Simulation summary

Compound, Case, Method, Remark, Result
a-SiO₂ surface at a coverage of 4.1 F nm⁻², "etch step (*O)3SiF + HF(g) + HF(g) → (*O)2SiF2 + *OH + HF(g) (HF breaking the Si-O back bond, with a second HF as the proton's relay), Si center, neighbors before reaction F (1.56 Å), O (1.61 Å), O (1.62 Å) and O (1.64 Å), scission of the 1.64 Å bond, 1.45 nm² cell", rev-vdW-DF2//r²SCAN+rVV10, "not checked against measurements; one patch of a glass that a learned potential made; one site of one small amorphous model; the surface is metastable, as it has a lower form", "ΔE_ads of the co-adsorbed reactant pair (negative if favorable) -0.70 eV; energy of the separated products relative to the separated reactants -1.18 eV; ΔE_rxn (separated reactants → separated products, best site found) -1.28 eV; E(adsorbed products) − E(separated reactants) -1.50 eV; E_des of the gaseous product 0.32 eV"
β-Si3N4(0001) with 6.0 NH2 and 6.0 NH per nm², "etch step (*N)2(*NH)SiF + HCl(g) + NH3(g) → (*N)2SiClF···*NH2 + NH3(g) (HCl adding across the Si-N back bond (to *NH), with NH3 as the proton's relay), 1.50 nm² cell", rev-vdW-DF2//r²SCAN+rVV10, not checked against measurements; a proton is already shared or passed in the adsorbed state, ΔE_ads of the co-adsorbed reactant pair (negative if favorable) -1.60 eV
H-covered Ge(111) with one adatom bound to each topmost Ge, "etch step (*Ge)2GeF2 + HF(g) + H2O(g) → (*Ge)GeF3 + *GeH + H2O(g) (HF breaking the Ge-Ge back bond, with H2O as the proton's relay; once the site has reacted with 1 HF), 1.25 nm² surface cell", r²SCAN+rVV10, not checked against measurements, ΔE_ads of the co-adsorbed reactant pair (negative if favorable) -1.00 eV; energy of the separated products relative to the separated reactants -0.10 eV; E(adsorbed products) − E(separated reactants) -0.36 eV; E_des of the gaseous product 0.27 eV